Calculated properties

With DFT (LDA), we obtain for ZnCuHf in P-6m2, No. 187 (remark: doubtful: it includes the strain energy of another functional's geometry) a formation energy of -0.2 eV/atom.
With TM, we obtain for Al16Ir2Ti3Hf in I4mm, No. 107 (remark: doubtful: it includes the strain energy of another functional's geometry) a formation energy of -0.4 eV/atom.
Calculations on Ga3RhLa in I4mm, No. 107 with PET-OMAD-S (machine-learned potential) yield a formation energy of -0.7 eV/atom.
With r2SCAN+D3(BJ)-ATM, we obtain for an ultrathin sheet of GeAsSe in C2/m, No. 12 (thickness 1 layer) a formation energy of -0.1 eV/atom.
Calculations on ZnCd5Se3Te3 in Pm with DFT (r2SCAN) (remark: doubtful: it includes the strain energy of another functional's geometry) yield a formation energy of -0.6 eV/atom.
With r2SCAN+rVV10, we obtain for Cu3Sr in R-3m, No. 166 (remark: doubtful: it includes the strain energy of another functional's geometry) a formation energy of 0.0 eV/atom.
Calculations on AgBC4P4 in P-43m, No. 215 with PBEsol+D3(BJ) (remark: doubtful: it includes the strain energy of another functional's geometry) yield a formation energy of 1.3 eV/atom.
Calculations on Al3Sc2Ge2 in C2/m, No. 12 with DFT (r2SCAN) yield a formation energy of -0.5 eV/atom.